## tetragonal ordered Hf₀.₅Ti₀.₅O₂ in I4̄m2, 3 GPa
revPBE results
mean atomic volume: 13 A^3/atom

## tetragonal NbZn in P4/mmm
PET-MAD-S 1.6 (machine-learned potential) results
mean atomic volume: 16 A^3/atom